Computed values

A neutral P vacancy in SrCuP (P63/mmc) (24-atom cell) was studied in r²SCAN, where its density of states within about 0.4 eV of the Fermi level equals 0.226 states/eV per atom.

Within PBEsol, a neutral I vacancy in a sheet of YCI (24-atom cell) is found to have a density of states within about 0.4 eV of the Fermi level of 0.286 states/eV per atom.